Experiment gives Co (Fm-3m) a mean surface energy of 1.95 J/m² (solid-vapour, near melting point). Within RPBE, the (001) cobalt surface (space group Fm-3m, cubic) (19.1 Å thick layer) (remark: doubtful: it includes the strain energy of another functional's geometry) is found to have a surface formation energy of 2.99 J m⁻².